Calculated properties

- amorphous Al61Si39 oxynitride with 14% N: a learned potential density 2.758 g/cm³, number density 82.036 atoms/nm³, mean coordination of the cations 4.223
- non-crystalline Mo0.68Ni0.18P0.14: r²SCAN (remark: a learned potential made the glass) density 9.25 g/cm³
- In0.53Sn0.33Ga0.14O1.66 glass: r²SCAN+rVV10 (remark: a learned potential made the glass) density 6.551 g/cm³, Young's modulus 107.922 GPa, mean coordination of the cations 5.579, mean bond length 2.093 Å, formation energy -1.796 eV/atom
- Ta0.52Lu0.29Al0.19O2.02 glass: r²SCAN+rVV10 (remark: a learned potential made the glass) density 7.502 g/cm³, Young's modulus 101.703 GPa, mean coordination of the cations 5.663, mean bond length 2.036 Å, formation energy -3.258 eV/atom